Simulation summary

Ga₂MnWO₈ (Cmmm), (100) facet, 9.5 Å thick film; DFT (r2SCAN); magnetic moment 0.25 μB/atom
TiNb₅W₂Co₄ (I4/mmm); HSEsol; magnetic moment 0.48 μB/atom